Task: estimate the r2SCAN meta-GGA result for Pb2Si3C4Ge in I-4m2.
Answer: lowest optical phonon at the zone centre (negative if imaginary) 69.49 cm⁻¹

Task: estimate the r2SCAN meta-GGA result for CoRhF$_6$ in No. 148 (remark: doubtful: the run may have ended in a false, metastable or unconverged electronic or spin state).
Answer: lowest optical phonon at the zone centre (negative if imaginary) -458.4 cm⁻¹

Task: estimate the HSE03 result for omega-iron in No. 191.
Answer: lowest optical phonon at the zone centre (negative if imaginary) -43.07 cm⁻¹

Q: What does SG4 give for MgCd2HgTe4 in P-42m (at 1 GPa)?
A: The lowest optical phonon at the zone centre (negative if imaginary) is 16.55 cm⁻¹.